Simulation summary

Si in #227, interstitial zinc atom at a 30° Shockley partial dislocation, Burgers vector 1/6⟨112⟩, line along ⟨110⟩, glide plane (111), core structure: glide set, with its core atoms paired along the line, one defect per 15.4 Å of line | DFT-r2SCAN (remark: this method missed its lab check) | dislocation binding energy with the Fermi level at the middle of the band gap, positive if attractive, defect charge +1 in the bulk and 0 at the dislocation core 1.29 eV | Eb to the dislocation (q = +1, Eb > 0 attractive) 0.95 eV | Eb to the dislocation (q = 0, Eb > 0 attractive) 1.30 eV